According to HSE06 on r2SCAN geometries, a Zn atom (bonded to 4 O; to 3 O without the defect; 3.22 Å from the defect) at an O vacancy (charge 0; the missing O was bonded to 2 In and 1 Ga; nearest metals Ga at 1.1 Å, In at 2.0 Å, In at 3.0 Å, Zn at 3.2 Å and In at 3.6 Å) in amorphous InGaZnO4 (cooled at 270 K/ps) (remark: such values missed their lab check; a learned potential made the glass; includes a lasting rearrangement of the glass) has a ⁶⁷Zn C_Q of 12.1 MHz.